Computed values

[r²SCAN] xonotlite (Ca6Si6O17(OH)2) (space group P-1, No. 2): mean Bader basin volume (Ca) = 12.3 Å³, mean Bader basin volume (H) = 2.7 Å³, mean Bader basin volume (Si) = 2.8 Å³, mean Bader basin volume (O) = 17.8 Å³
[r²SCAN] tetragonal LaYbSn (space group I4/mmm, No. 139): mean Bader basin volume (La) = 27.8 Å³, mean Bader basin volume (Yb) = 23.3 Å³, mean Bader basin volume (Sn) = 45.8 Å³
[r2SCAN+U] monoclinic Li4MnSiO6 (space group C2, No. 5): mean Bader basin volume (Li) = 2.8 Å³, mean Bader basin volume (Mn) = 6.5 Å³, mean Bader basin volume (Si) = 2.5 Å³, mean Bader basin volume (O) = 12.4 Å³
[r2SCAN+U] tetragonal GeMoO4 (space group I41md, No. 109): mean Bader basin volume (Ge) = 6.3 Å³, mean Bader basin volume (Mo) = 10.4 Å³, mean Bader basin volume (O) = 11.5 Å³
[r2SCAN+rVV10] Cs2AgCdCl5 (space group Cmc21): mean Bader basin volume (Cs) = 36.4 Å³, mean Bader basin volume (Ag) = 24.9 Å³, mean Bader basin volume (Cd) = 16.6 Å³, mean Bader basin volume (Cl) = 31.9 Å³
[r²SCAN] trigonal Mn12N5 (space group P-31m, No. 162): mean Bader basin volume (Mn) = 12.1 Å³, mean Bader basin volume (N) = 10.0 Å³
[r2SCAN+rVV10] monoclinic Sr5CaSe6 (space group C2/m, No. 12): mean Bader basin volume (Sr) = 19.3 Å³, mean Bader basin volume (Ca) = 14.5 Å³, mean Bader basin volume (Se) = 40.7 Å³
[r2SCAN+rVV10] C2H5N3OS (space group P21/c): mean Bader basin volume (C) = 6.8 Å³, mean Bader basin volume (H) = 3.4 Å³, mean Bader basin volume (O) = 17.1 Å³, mean Bader basin volume (N) = 13.6 Å³, mean Bader basin volume (S) = 32.0 Å³